DFT results

Compound & Space group & System & Theory & Formation energy from the elements [eV/atom] & measured \\
\hline
ZnBe₄S₅ & I4̄, tetragonal & - & r2SCAN meta-GGA & -1.16 & - \\
Ni(ClO₄)Cl & C2/c, monoclinic & - & r²SCAN+U & -0.36 & - \\
LiMgGe & Pnma, orthorhombic & treated as non-magnetic & r2SCAN meta-GGA & -0.27 & - \\
LuCl (lutetium monochloride) & P6̄m2, hexagonal & - & r2SCAN meta-GGA & -1.36 & - \\
NbVO4 & P2/c & - & r²SCANh & -2.92 & - \\
PbMg₄GeV₂O₁₂ & I2₁2₁2₁, orthorhombic & - & r2SCAN meta-GGA & -2.55 & - \\
Al₂CrTi₂O₈ & Pc, monoclinic & - & r²SCAN+U & -3.08 & - \\
Tl₂SiF₆ (thallium(I) hexafluorosilicate) & P6₃mc, hexagonal & - & r²SCAN+rVV10 & -2.90 & - \\
Hf5AuBi2 & Pnma & - & r²SCAN+rVV10 & -0.28 & - \\
BHSe & Pnnm, orthorhombic & - & HSE06+D3 & -0.23 & - \\
Sc₂In₈O₁₁ & I4/m, tetragonal & - & r2SCAN meta-GGA & -2.04 & - \\
CdS & P63/mmc & - & r²SCAN+D4 & -0.73 & CdS (hexagonal, P63mc): formation enthalpy = -149.4 kJ/mol (298 K) \\
Ac₃Os & P6₃22, hexagonal & - & r2SCAN meta-GGA & -0.07 & - \\
LiSc3As2TeS & P21/m & - & r2SCAN meta-GGA & -1.62 & - \\
Ta₈WOsSb₂ & P4mm, tetragonal & - & r²SCAN+rVV10 & -0.13 & - \\
HgIn2Te3Se & P3m1 & - & r²SCAN+rVV10 & -0.34 & - \\
Nb₂RhB₂ & P4/mnc, tetragonal & - & r2SCAN meta-GGA & -0.70 & - \\
Na2GeSi3P6 & C2 & - & HSE06 hybrid DFT & -0.29 & - \\
SrLaAl₃O₇ & Cmm2, orthorhombic & - & r2SCAN meta-GGA & -3.44 & - \\
MgPdPtSb & F4̄3m, cubic & - & r²SCAN+rVV10 & -0.56 & - \\
Ba₃SiO & P6₃/m, hexagonal & - & HSEsol & -1.30 & - \\
BiMoN₃ & C2/c, monoclinic & treated as non-magnetic & r2SCAN meta-GGA & 0.04 & - \\
CoAg₃ & P4/nmm, tetragonal & - & r2SCAN meta-GGA & 0.02 & - \\
Nd₃Bi₂O₂ & I4/mmm, tetragonal & - & r²SCAN+rVV10 & -2.29 & - \\
PtVF8 & Pmna & - & r²SCAN+U+rVV10 & -2.17 & - \\
Rb₇NbBi₂Sb₂ & P2₁, monoclinic & - & r²SCAN+rVV10 & -0.46 & - \\
Mg4CrS5 & Cc & - & r2SCAN meta-GGA & -1.51 & - \\
MoGe & Pnma, orthorhombic & - & r2SCAN meta-GGA & -0.03 & - \\
HgGeO₃ & R3̄, rhombohedral & - & HSE06+D3 & -1.14 & - \\
Li₂ZrMoO₆ & R3, rhombohedral & - & r²SCAN+U & -2.63 & - \\
chalcopyrite BeCN₂ & I4̄2d, tetragonal & treated as non-magnetic & HSE06 hybrid DFT & -0.44 & - \\
TaCu₃Po₄ & Pc, monoclinic & - & r2SCAN meta-GGA & 0.20 & - \\